Within optB88-vdW//rev-vdW-DF2, the reaction MoHCp(CO)3* → MoH(cyclo[CCHCHCHCH])(CO)3* + H* on Mo(110) precovered with 11.4 H per nm² (simulation cell of 1.75 nm² in the surface plane) (remark: the same calculation in rev-vdW-DF2 missed its lab check on clean surfaces' barriers; it may split as it lands; the barrier may be far too high, as the path may not begin at the reactant's lowest pose) is found to have a transition-state energy relative to the adsorbed reactant of 1.87 eV. An In atom (bonded to 5 O at 2.09 to 2.18 Å) in amorphous In-Ga-Zn-O (In:Ga:Zn = 4:1:1) (pristine structure from quench run 5) was studied in LAK on r2SCAN geometries (remark: such values missed their lab check, which had only other elements; a learned potential made the glass), where its quadrupole coupling constant C_Q of ¹¹⁵In equals 254 MHz. Within rev-vdW-DF2, an ordered monolayer of the thiol C6H5F9S (R-SH → RS* + ½ H2, R = 1H,1H,2H,2H-perfluorohexyl) on bare Au(111) surface (2.75 molecules per square nanometre, with 1 in the computational cell) (remark: without the metal adatoms that real thiolates bind; without the herringbone reconstruction) is found to have a no. of gauche bonds in tails of 0 per cell, a ⟨N_bonds⟩ (molecule–surface) of 2 per molecule and a mean bond length between adsorbate S and surface Au of 2.47 Å. Within ωB97M-V//ωB97X-D3(BJ), gaseous CoEt(CO)4 (name: tetracarbonyl(ethyl)cobalt) (remark: not checked against measurements; spin-contaminated) is found to have a VDE of the rearranged anion of 2.34 eV. Within optB88-vdW//rev-vdW-DF2, Al(N(CH3)2)3 adsorbed on Al-terminated θ-CuAl2(001) precovered with 3.8 N(CH3)2 per nm² (1.83 nm² cell) (remark: the same calculation in rev-vdW-DF2 missed its lab check on clean surfaces; the surface itself rearranges; the layer rearranges into a higher form than its reference, and a lower one may exist) is found to have an adsorption energy, with more negative values meaning stronger binding of -1.16 eV and a ΔΔE_ads vs. clean surface (positive = weaker binding) of 1.64 eV. Within PBEsol, the band of the bend of OH bonded to Si (the higher in wavenumber of 2 such; one mode per cell) at the reacting site before the step O-H* + O-MoO2Cl* → (O)2MoO2* + HCl (earlier: MoO2Cl2 binds at O-H and loses Cl as HCl) on Si(100)-(2×1), with one OH and one H on each dimer, and every OH on the same side of the row (1.2 nm² cell) (remark: not checked against measurements; another conformer than in r2SCAN+rVV10) is found to have a per-cell infrared absorption intensity for light polarized normal to the surface of 8.4 km/mol. Ni in an interstitial position in Ga3AlP4 (space group #215) (chemically ordered alloy, growth conditions giving the lowest formation energy, Δμ(Ni) = -0.47 eV with respect to elemental Ni) was studied in r2SCAN with HSE06 band edges (remark: a lower state may be missing; the defect may not keep this charge in a larger cell; not checked against measurements), where its defect formation energy ΔH_D,q (q = -1, E_F = E_V) equals 4.41 eV. Within HSE06 on r2SCAN+rVV10 geometries, antipolar orthorhombic (Pbca) HfO2 co-doped with 6.25 cat.% Al and 6.25 cat.% Ta (lattice-matched to the polar phase's (001) plane under -2% biaxial strain, own minimum-energy orientation, cation disorder from a single Hf28Al2Ta2O64 SQS) (remark: not checked against measurements) is found to have a highest occupied level relative to that of the polar Pca2_1 film, aligned at the anions of -0.07 eV and a ΔE_CBM vs polar Pca21 film (anion alignment) of -0.20 eV. Within rev-vdW-DF2, an ordered monolayer of the thiol C12H23F3S (R-SH → RS* + ½ H2, R = 12,12,12-trifluorododecyl) on bare Pt(111) surface (remark: not checked against measurements; a small difference, which magnifies errors) is found to have a ΔE_rxn per additional molecule for a coverage change from 3.75 to 4.28 nm⁻² (exothermic if negative) of -1.8 eV and a ΔE_rxn per additional molecule for a coverage change from 4.28 to 5.00 nm⁻² (exothermic if negative) of -1.3 eV. Within PBEsol ΔSCF on r2SCAN+rVV10 geometries, a surface N atom (bonded to 3 Ga, and to Mg of the adsorbate; 0.1 Å above the adsorbate-free surface's top heavy atom) beside intact adsorbed MgCp2 on clean GaN(10-10) (surface coverage 1.01 nm⁻²) (remark: its lab check passed, but had no case like this; partly dissociated, with a bond stretched by over 18%) is found to have an E_B(N 1s) (adsorbate-free surface E_vac = 0, calibrated to one experimental line) of 401.86 eV and a N 1s BE shift from the substrate signal of -0.22 eV. a single Fe adatom on monolayer MoSe2 was studied in PBEsol (remark: the same calculation in r2SCAN+rVV10 missed its lab check on barriers), where its hopping barrier along the easiest diffusion direction equals 0.933 eV. Within G0W0@ωB97X-D3(BJ)//ωB97X-D3(BJ), gaseous CoFCl2 (name: dichlorofluorocobalt) (remark: not checked against measurements) is found to have a binding energy of the occupied level numbered 7 from the HOMO, degenerate sets counted once of 12.9 eV, a binding energy of the occupied level numbered 8 from the HOMO, degenerate sets counted once of 12.9 eV, a binding energy of the occupied level numbered 9 from the HOMO, degenerate sets counted once of 13.0 eV, a binding energy of the occupied level numbered 10 from the HOMO, degenerate sets counted once of 13.8 eV, a binding energy of the occupied level numbered 11 from the HOMO, degenerate sets counted once of 14.2 eV and a binding energy of the occupied level numbered 12 from the HOMO, degenerate sets counted once of 14.6 eV. Within r2SCAN, an interstitial O2 molecule in amorphous In-Zn oxide (In:Zn = 1:1) (at a site beside a void where it rests at charge 0 as a triplet O2 molecule, with O bonded to In at 2.58 Å, and O bonded to Zn at 2.19 Å, Fermi level at the conduction band minimum, against O2 gas) (remark: a learned potential made the glass; not checked against measurements, and a related check on crystals missed; without dispersion; one site in one model; includes a lasting rearrangement of the glass) is found to have an E^f (q = -1) of 0.85 eV. Within r2SCAN+rVV10//rev-vdW-DF2, the reaction Rh(EtCp)(chd)* → Rh(cyclo[CH2CHCHCHCHCH])(EtCp)* + H* on Rh(211) precovered with 7.9 O per nm² (1.78 nm² cell, chd: 1,3-cyclohexadiene) (remark: the same calculation in rev-vdW-DF2 missed its lab check on clean surfaces' barriers; the layer rearranges into a higher form than its reference, and a lower one may exist; an adsorbate's ring lies on the surface, and has nearly left its metal; the slab's lower magnetic state isn't used) is found to have a transition-state energy relative to the adsorbed reactant of 1.11 eV. A Ga atom (bonded to 4 O; 3.16 Å from the defect) at interstitial H (charge -1; as a hydroxyl; nearest metals In at 2.5 Å, Ga at 2.6 Å, Ga at 2.6 Å, In at 3.0 Å and Ga at 3.2 Å) in amorphous ternary oxide containing indium and gallium in a mole ratio of 1 to 5 was studied in r2SCAN (remark: not checked against measurements; a learned potential made the glass; metals trap two of the electrons, and in HSE06 such forms are almost never as stable as charge +1; without the cell's charged background, about 0.2 eV higher per unit of positive charge; with the core hole its sign may differ), where its Ga 1s binding energy shift without final-state effects, relative to the Ga average in the defect-free film equals 0.36 eV and its initial-state Ga 1s core-level binding energy shift relative to the same atom in the defect-free structure equals -0.11 eV. Within LAK on r2SCAN geometries, an O atom (bonded to 1 Ga and 3 Zn; 2.81 Å from the defect) at an O vacancy with one H 2.1 Å away (charge -1; as H on metal; the missing O was bonded to 1 Ga and 2 Zn; the metals nearest to the vacant site are Ga at 1.4 Å, Zn at 1.7 Å, Zn at 1.7 Å, Zn at 2.9 Å and Ga at 3.2 Å) in amorphous Ga-Zn oxide (Ga:Zn = 1:5) (remark: such values missed their lab check; a learned potential made the glass; metals trap two of the electrons, and in HSE06 such forms are almost never as stable as charge +1) is found to have a ¹⁷O NMR quadrupolar coupling parameter C_Q of -2.54 MHz.